Calculated properties

Within r2SCAN+rVV10, the BaSrPt (0001) surface (space group No. 166) (another cut) is found to have a work function Φ of 2.85 eV.